Within DFT (r2SCAN), monoclinic Ag2Pb2S3 (space group C2/m) is found to have an average electron effective mass of 0.28 m0.
tetragonal scheelite BiVO4 (space group I4_1/a) (+1% biaxial strain in the (001) plane) was studied in hybrid DFT (HSE06), where its computed band gap equals 3.30 eV.